Computed values

The (11-20) surface of ZnSnN2 (P3m1) (3.4 Å film) was studied in r2SCAN, where its electron affinity (EA) equals 4.54 eV.